Calculated properties

Crystal  Symmetry  Case  Functional  Remark  Result
pristine Ir(111)  -  band of the Ge-H stretch of GeH3 bonded to Ir (2 modes per cell) at the reacting site after the step GeH4 → GeH3* + H*, lateral cell size 1.0 nm²  r²SCAN+rVV10  such values missed their lab check in r2SCAN+rVV10; the product may have lower forms  lower end of the band's harmonic frequency range 2070 cm^-1; ω_harm (highest mode of the band) 2091 cm^-1
oxygen vacancy (V_O) in the vicinity of the Al2SiO5/GaN(0001) interface  -  4.8 Å inside the a-Al2SiO5 layer, measured from interface 2 with the N-face (000-1) of GaN, site bonded to 3 Al atoms  HSE06  one site in one model; one charge is only metastable; includes a wider rearrangement of the stack; not converged with the cell's size; a lower structure may be missing; this method missed its lab check  E(+2/+1) − EV, with EV of GaN 5.13 eV; thermodynamic transition level (+2/+1), energy below the conduction band edge of GaN -1.92 eV; (+2/+1) charge transition level above the VBM of amorphous Al2SiO5 6.01 eV; E_CBM(a-Al2SiO5) − ε(+2/+1) -0.29 eV
monoclinic ZrO2  P21/c  Pb on Zr's site, net spin 0 μB at charge 0 and 1 μB at charge -1  HSE06  one charge is never the lowest (negative U); such values missed their lab check  full width at half maximum of the emission band at 0 K for electron capture at charge 0 0.61 eV
interstitial O near the interface of amorphous Hf0.5Zr0.5O2 on amorphous SiO2  -  5.8 Å into the amorphous Hf0.5Zr0.5O2 from interface 2, bonded to 2 O at charge +2, bonded to 1 Hf + 2 Zr at charge -2, Fermi level at the VBM of amorphous Hf0.5Zr0.5O2, against O2 molecules  HSE06  one site in one model; its depth differs with its charge; not checked against measurements  E_f (q = +2) -1.49 eV; E_f (q = +1) -0.05 eV; E_f (q = -1) 3.36 eV
cerium-doped tetragonal-phase HfO2 (P42/nmc), doping level 12.5% of cation sites  -  coherent with the (001) plane of the polar phase at -2% biaxial strain, in its own most stable orientation, one SQS supercell (Hf28Ce4O64)  r²SCAN+rVV10  the tetragonal cell is distorted, and is tetragonal only on average  mean Bader net atomic charge on cerium 2.41 e; mean Bader net atomic charge on hafnium 2.73 e; mean Bader net atomic charge on oxygen -1.34 e
monoclinic hafnium oxide  P21/c  tantalum substitutional on hafnium complexed with a silicon substitutional on hafnium (Ta_Hf–Si_Hf), charge -1, atom: O with 1 Ta at 2.02 Å and 2 Hf at 2.10 to 2.12 Å, 2.0 Å from the defect  r²SCAN  -  ground-state partial charge on oxygen from Bader analysis -1.25 e; change in O Bader charge relative to the perfect crystal 0.10 e
HCOOH* → HCO* + OH* on N(CH3)2/Mo(110) (N(CH3)2 precoverage = 4.5 nm⁻²)  -  simulation cell of 1.12 nm² in the surface plane  harmonic transition-state theory on rev-vdW-DF2  this method missed its lab check on clean surfaces' barriers; the layer rearranges into a higher form than its reference, and a lower one may exist  log10 of the forward rate constant in s⁻¹ at 200 °C 8.0; log10 of the forward rate constant in s⁻¹ at 300 °C 8.8; log10 of the forward rate constant in s⁻¹ at 400 °C 9.4; log10 of the reverse rate coefficient in s⁻¹ per surface site at 300 °C, for unit coverages of the reacting species -3.7
the aqueous cleavage of the Si-Si bond of Si(SiH3)F2-SiH3 (a cluster model of silicon) by HO2⁻ (keeping its O-O bond)  -  3 further explicit waters, etchant at 1 mol/L, associative path  DLPNO-CCSD(T)/CBS//B3LYP-D4 plus ωB97M-V/SMD solvation  this method missed its lab check; another of the molecules may react from a side branch more easily  activation free energy at 25 °C (largest rise from the reactants or any earlier minimum) 65.6 kJ mol⁻¹
bare W(110) surface  -  Cl atom (bonded to Si) of intact adsorbed SiCl4, areal coverage of 0.88 per square nanometer  r²SCAN ΔSCF on r²SCAN+rVV10 geometries  not checked against measurements; at best metastable, as a reacted form is lower; a charge-transfer final state, so the main line may lie higher  Cl 2p3/2 binding energy shift relative to Cl bonded to Si in gas-phase SiCl4 (work function of the adsorbate-free surface added) -1.03 eV; electronic relaxation part of the work-function-corrected chlorine 2p3/2 XPS shift vs. Cl attached to Si in SiCl4 vapour (Φ of the adsorbate-free surface added) -2.31 eV
Ru(0001), with a quarter layer of O in hcp hollows (2×2)  -  band of the bend of CH bonded to two C and Pt (mixed with the rock of CH3 bonded to Pt; the 5th highest in wavenumber of 5 such; 3 modes per cell) at the reacting site after the step Pt(MeCp)Me3 → C9H15Pt* + H* (Pt(MeCp)Me3 dissociates at a C-H bond of the ring's methyl), 1.0 nm² cell  rev-vdW-DF2  not checked against measurements; the product may have lower forms  infrared intensity per cell for polarization perpendicular to the surface 13 km/mol
splitting of surface-bound Ru(CH3CH(CH2)CH3)Cl(CO)3 into RuCl(CO)3 and CH3CH(CH2)CH3 adsorbates on the aluminum/ruthenium-terminated (110) face of RuAl  -  -  harmonic transition-state theory on rev-vdW-DF2  this method missed its lab check on barriers; a ligand is bound by another atom than usual; only an estimate, as no saddle converged  log10 of the forward rate constant in s⁻¹ at 200 °C -5.5; log10 of the forward rate constant in s⁻¹ at 300 °C -2.2; log10 of the forward rate constant in s⁻¹ at 400 °C 0.0
cubic BAs  F-43m  Ge on B's site, net spin 0 μB at charge +1 and 1 μB at charge 0  DD-r²SCAN  such values missed their lab check  reorganization energy in charge state +1, from the optimized geometry of charge state 0 0.02 eV; Huang–Rhys factor in charge state +1, starting from the geometry of charge state 0 0.64; ħΩ (charge +1, +1/0 configuration coordinate) 36 meV; reorganization energy in charge state 0, from the optimized geometry of charge state +1 0.02 eV; Huang–Rhys factor in charge state 0, starting from the geometry of charge state +1 0.61; ħΩ (charge 0, +1/0 configuration coordinate) 33 meV
S-doped AlAs (F-43m, 6.8×10²⁰ cm⁻³, 3.12% of As sites substituted)  -  neutral dopants in a periodic supercell, undoped r2SCAN lattice parameters  r²SCAN  not checked against measurements  change in Fermi level penetration into the conduction band caused by the spin–orbit interaction (undoped host, rigid-band model, matched electron concentration) 0.000 eV
gaseous SiEt4  -  name: tetraethylsilane  G0W0@ωB97X-D3(BJ)//ωB97X-D3(BJ)  not checked against measurements  electron binding energy of occupied level 11, numbered downward from the highest with degenerate levels taken together 20.5 eV; electron binding energy of occupied level 12, numbered downward from the highest with degenerate levels taken together 23.8 eV; electron binding energy of occupied level 13, numbered downward from the highest with degenerate levels taken together 24.3 eV
isolated Sn adatom at the B-type step (triangular microfacet) on Ti(0001)  -  -  PBEsol  the same calculation in r2SCAN+rVV10 missed its lab check on barriers; the adatom is metastable, as it's lower once it enters or rearranges the surface; the program warned about an electronic state  Ed on the upper terrace (hop mechanism) 0.131 eV; ESB for a descending hop (descent transition state relative to terrace transition state) 1.003 eV; Ehrlich-Schwoebel (ES) barrier, exchange mechanism, as descent saddle minus terrace saddle 0.002 eV
zirconium diboride (ZrB2)  P6/mmm  chromium substitutional on zirconium (Cr_Zr)  PBEsol on r²SCAN geometries  not checked against measurements; may not be converged with the cell's size  solution energy of Cr relative to bulk Cr and bulk Zr 3.58 eV
bare Pd(111)  -  Si atom (in SiH; bonded to H, and to 3 Pd of the surface) of reacted SiH4 (split into SiH (on Pd) and 3 × H (on Pd)), coverage 0.95 per nm²  RPBE ΔSCF on r²SCAN+rVV10 geometries  its lab check passed, but had no case like this; other products may be lower  Si 2p3/2 core-level binding energy relative to EF (calibrated against one experimental peak) 99.51 eV
rutile tin dioxide  -  antimony substitutional on tin complexed with an aluminum substitutional on tin (Sb_Sn–Al_Sn), most favourable atomic arrangement for each defect charge  HSE06  the supercell may bias an open shell's anisotropy; its two charges lie on unlike sites or axes; not checked against measurements  (+1/0) charge transition level above the VBM at -1.5% hydrostatic volume change 0.417 eV; (+1/0) charge transition level above the VBM at +1.5% hydrostatic volume change 0.454 eV; ε(+1/0) − E_VBM at -2% biaxial (001) strain 0.445 eV; ε(+1/0) − E_VBM at +2% biaxial (001) strain 0.441 eV; (+1/0) charge transition level above the VBM at -1% strain under uniaxial stress along [100], most favorable defect orientation 0.440 eV; (+1/0) charge transition level above the VBM at +1% strain under uniaxial stress along [100], most favorable defect orientation 0.439 eV
F-covered monoclinic HfO2(-111), 18.3 F atoms/nm²  -  reaction Hf* + 4 F* + Hhfac(g) → Hf vacancy + HfF3(hfac)(g) + HF(g) at a top Hf atom (originally bonded to 6 F; already out on the surface, 6.3 Å from its lattice site), after surface restructuring, in a cell of 1.31 nm²  RPBE//r²SCAN+rVV10  r2SCAN+rVV10 missed its lab check on which materials etch; the surface has many rebuilt forms, and lower ones may exist; the surface is metastable, as it has a lower form  overall reaction energy, normalised to the number of atoms removed 1.11 eV
glassy InGaZnO4  -  O atom (bonded to 1 In, 1 Ga and 2 Zn; 2.96 Å from the defect) at an O vacancy (charge +2; the missing O was bonded to 1 In, 1 Ga and 2 Zn; nearest metals Zn at 1.9 Å, Ga at 2.0 Å, Zn at 2.4 Å, In at 2.5 Å and Ga at 3.2 Å)  r²SCAN  not checked against measurements; a learned potential made the glass; without the cell's charged background, about 0.2 eV higher per unit of positive charge; with the core hole its sign may differ  initial-state contribution to the O 1s binding energy shift from the average over O atoms in the defect-free film 0.26 eV; change in the atom's initial-state O 1s binding energy on introducing the defect 0.22 eV
amorphous In-Zn oxide (In:Zn = 1:2)  -  In atom (bonded to 6 O at 2.11 to 2.27 Å) (the higher in coupling of 2 such), defect-free, quenched sample 3  r²SCAN  such values missed their lab check, which had only other elements; a learned potential made the glass  ¹¹⁵In quadrupole coupling C_Q (eQV_zz/h) 183 MHz; asymmetry parameter of the nuclear quadrupole interaction 0.57
the reaction HCN* → CN* + H* on Si-terminated Mo3Si(110) precovered with 17.7 Si per nm²  -  1.35 nm² cell  rev-vdW-DF2  not checked against measurements; the surface itself rearranges; the layer rearranges into a lower form than its reference; the search may have missed a lower arrangement of the layer  reaction energy for separately adsorbed reactants and products 0.54 eV
Al7BN8  Cm  bismuth substitutional on boron (Bi_B), alloy with ordered site occupancies  G0W0 from r²SCAN + r²SCAN relaxation energies  spin-orbit coupling matters here, and is left out; the host's gap may be too narrow; not converged with the cell's size; not checked against measurements  double donor level (2+/+) above Ev 1.65 eV; donor level (+/0) above Ev 2.19 eV; transition level (0/2-) above Ev 4.56 eV
α-cristobalite SiO2(101) surface with 4.9 single silanol groups per nm²  -  band of the antisymmetric Ge-O stretch of OH bonded to Ge (one mode per cell) at the reacting site before the step Ge-O-H* + Hf(NMe2)4 → Ge-O-Hf(NMe2)3* + HNMe2 (earlier: GeCl4 binds at O-H and loses Cl as HCl, then H2O replaces the grafted group's Cl with OH, releasing HCl (three times)), lateral cell size 1.6 nm²  rev-vdW-DF2  such values missed their lab check in r2SCAN+rVV10  harmonic vibrational frequency 747 cm^-1
sapphire (alumina)  -  magnesium substitutional on aluminum (Mg_Al), total magnetic moment 1 μB for q = 0 and 0 μB for q = -1  HISS  such values missed their lab check  ħΩ (charge 0, 0/-1 configuration coordinate) 59 meV; reorganization energy in charge state -1, from the optimized geometry of charge state 0 1.73 eV; Huang–Rhys factor in charge state -1, starting from the geometry of charge state 0 25; ħΩ (charge -1, 0/-1 configuration coordinate) 64 meV; full width at half maximum of the emission band at 0 K for electron capture at charge 0 0.83 eV
amorphous SiO2 between TiN(001) electrodes with 1.7 more O per nm²  -  added Al atom (bonded to 2 O at 1.79 to 1.82 Å and 1 Ti at 2.99 Å; 2.0 Å into the amorphous SiO2 from the electrode's outer plane) at Al on N's site (2.0 Å into the amorphous SiO2 from the electrode's outer plane) in a stack  LAK ΔSCF on r²SCAN geometries  atoms' shifts narrowly missed their lab check; one small model of the interface; atoms move off their sites; the oxide's binding energies are probably too high  Al 2p BE (vs. EF, calibrated to one measured line) 73.44 eV
SiHCl3* dissociation into SiCl3* and H* on Si-terminated TaSi2(10-12) with 6.5 preadsorbed I atoms per nm²  -  simulation cell of 1.53 nm² in the surface plane  RPBE//rev-vdW-DF2  the surface itself rearranges; an adsorbed state may be short-lived; the barrier may be too high, as the path starts above the reactants' lowest state; the layer rearranges into a higher form than its reference, and a lower one may exist; the search may have missed a lower arrangement of the layer; the reactant is unbound in this method, so this means little  activation energy from the adsorbed reactant 4.24 eV
freestanding (-111)-oriented monoclinic Hf0.5Zr0.5O2 (P21/c) thin film with a thickness of 6 cation layers  -  Hf and Zr in alternate planes, with 2 H2O taken up on each face, doped with 1 La for Hf and 1 interstitial H per 44 Å² cell, dopants in the outermost cation layer at the face with the higher vacuum level before doping  r²SCAN+rVV10  not checked against measurements; sensitive to the arrangement of H; the k-mesh can miss a band edge  IE at the face with the higher vacuum level in the undoped film 6.38 eV; E_vac − E_VBM at the face with the lower vacuum level before doping 6.55 eV; EA on the side with the higher vacuum level before dopant incorporation 2.05 eV; χ, face with the lower vacuum level pre-doping 2.23 eV; theoretical energy band gap (counting any surface states) 4.32 eV
Al/Ir-terminated IrAl(110) with N in a subsurface interstitial position  -  weakest-bound N at 5.9 atoms/nm² (3/cell), most stable subsurface site at depth ≤ 2.15 Å, others still adsorbed  rev-vdW-DF2  this method missed its lab check on pure metals; the layer reconstructs the surface, and other reconstructions may be lower; reference state: metastable, as a structure with two adatoms bonded lies lower  relative energy (on-surface nitrogen taken as zero) 1.09 eV
rock salt GaN with Ca on 4.17% of the cation sites and Sn on 4.17% of the cation sites  -  stress-free, one quasi-random Ga44Ca2Sn2N48 cell  r²SCAN+rVV10  -  effective number of nearest neighbors of N 5.8; average bond distance of N to its bonded neighbors 2.120 Å
bromellite (beryllium oxide)  -  hydrogen at an interstitial site complexed with hydrogen at an interstitial site (H_i–H_i), trigonal C_3v center, charge q = 0  PBEsol at r²SCAN's lattice  -  hydrogen–hydrogen bond distance in the defect centre 0.730 Å
reaction Sc(acac)3(g) + SiH3N(CH3)2(g) → ScSi(s) + 9/4 CH3C(O)CHCCH2(g) + CH3NCH2(g) + 15/4 CO(g) + 23/4 H2(g)  -  acac: acetylacetonate  ωB97M(2) with measured sublimation enthalpies and rev-vdW-DF2's formation energy of the solid  the same calculation in ωB97M-V missed its lab check  enthalpy change of the reaction at 298 K 14.26 eV